First-principles data

ordered Hf0.5Zr0.5O2 (space group Pc) (+2% (100) biaxial strain) was studied in GGA-PBE, where its calculated E_gap equals 3.8 eV.